At the r²SCAN+rVV10 level, Al4Bi3As in P-43m shows a highest principal lattice thermal conductivity (LTC) at 300 K from an r2SCAN phonon BTE calculation of 17.81 W m⁻¹ K⁻¹.
According to Eliashberg theory (on r²SCAN's linear response, with PBEsol's spin-orbit correction), AlB2-type TaB₂ in No. 191 has a coherence length ξ of the defect-free superconductor from r2SCAN, with any correction for spin-orbit interaction of 37 nm, a λep⟨(ħω)²⟩ in r²SCAN, including any correction for spin–orbit coupling of 1664 meV² and an α²F-weighted log-average phonon energy from r2SCAN, including any correction for SOC of 19.0 meV.
At the MPB, on r²SCAN with the gap of HSE06 level, ottemannite Sn₂S₃ shows a shortest anomalous-dispersion wavelength λ_min of a waveguide of 1306 nm.
At the r²SCAN+rVV10 level, orthorhombic Ac₅Sb₄Te in No. 71 shows a cell volume per atom of 38.5 A^3/atom.
According to r²SCAN for the defects, against the other code's G0W0 band edges, ilmenite-type MgGeO3 in R-3 has a p-type limit of EF − EV(G0W0) of 2.78 eV and an E_CBM(G0W0) − EF at the n-type doping limit of 1.44 eV.
According to derived from AMSET without the carriers' screening of phonons (r²SCAN's bands fitted to HSE06's, with spin-orbit coupling), and from the phonons' Boltzmann equation (r²SCAN+rVV10), tetragonal Sn₂CdMgP₄ in No. 82 (temperature: 300) has an n-type zT_max at 600 K with κ_lat extrapolated from 300 K of 0.070.
According to r²SCAN+rVV10, tetragonal In₂S₃ in No. 109 has a hydrostatic piezoelectric charge coefficient of 3.2 pC/N, an algebraically smallest principal piezoelectric strain constant under a polar-axis field of -4.4 pC/N, a largest shear component of the piezoelectric tensor dij of 13.0 pC/N and a maximum thickness-shear mode (TSM) coupling k² of 3.5 %.
At the DFT (r2SCAN) level, hexagonal Ga₃RuZr₂ in No. 194 shows a magnetization M of 0.12 μB/atom.